Calculated properties

Compound & Space group & Theory & Result \\
\hline
Cr$_{11}$K$_{3}$S$_{18}$ & C2/m & r2SCAN meta-GGA & hole effective mass along the b axis 3.5 m0; c-axis hole effective mass 29 m0 \\
ZnVSiO5 & P-1 & r²SCAN+U & magnetic polarization J 0.13 T \\
PuU$_{3}$Cs$_{4}$S$_{8}$ & R$\bar{3}$m & r²SCAN+rVV10 & cell volume per atom 30.1 Å3/atom \\
WCaSrBaO$_{6}$ & Cm & r²SCAN + spin-orbit coupling & band gap E$_{g}$ including spin-orbit coupling (r2SCAN) 3.45 eV \\
Ir$_{3}$RuCa$_{2}$Ba$_{6}$O$_{18}$ & Cm & r2SCAN meta-GGA & orbital-resolved DOS at E$_{F}$ for Ba 5d (eV⁻¹ per Ba atom) 0.045; orbital-resolved DOS at E$_{F}$ for Ca 3d (eV⁻¹ per Ca atom) 0.019; orbital-resolved DOS at E$_{F}$ for Ru 4d (eV⁻¹ per Ru atom) 0.091; orbital-resolved DOS at E$_{F}$ for Ir 5d (eV⁻¹ per Ir atom) 1.03; orbital-resolved DOS at E$_{F}$ for O 2p (eV⁻¹ per O atom) 0.17 \\
CaSi$_{7}$N$_{10}$ & Pc & r²SCAN shifted to the HSE06 gap & n(589 nm) nearly ⊥ ab 1.95; refractive index n$_{b}$ at 589 nm 1.96; refractive index at 589 nm for light polarized at 6° to a 1.97 \\
NaPbVCl6 & P312 & r²SCAN+U+rVV10 & ΔE to next VB (same spin) 0.06 eV \\
Ca$_{2}$N$_{2}$Se & P$\bar{1}$ & HSE06 hybrid DFT & largest sphere-integrated N moment magnitude 0.33 Bohr magnetons \\
Fe$_{3}$Se$_{4}$S$_{2}$ & Pm & r2SCAN meta-GGA & hole mass along an axis tilted 18° from [10$\bar{1}$] 0.58 m0; hole effective mass along the b axis 1.2 m0; hole mass along an axis tilted 4° from [101] 1.5 m0 \\
Ir$_{2}$RhSc$_{4}$ & R$\bar{3}$m & r2SCAN meta-GGA & average partial charge on scandium by Bader partitioning 1.54 e; average partial charge on rhodium by Bader partitioning -1.30 e; average partial charge on iridium by Bader partitioning -2.43 e \\
ZnPd$_{3}$Hf$_{8}$ & P4/mmm & r2SCAN meta-GGA & reflectance dip wavelength 520 nm; dip reflectivity R$_{dip}$ 51 % \\
Sr$_{4}$P$_{2}$O & Cmce & r²SCAN+rVV10 & Pugh's ratio B/G 1.67; longitudinal acoustic velocity 5.00 km s⁻¹; transverse sound velocity 2.88 km s⁻¹; average sound velocity 3.20 km s⁻¹; θ$_{D}$ 321 K; lower limit of lattice thermal conductivity 0.68 W/mK \\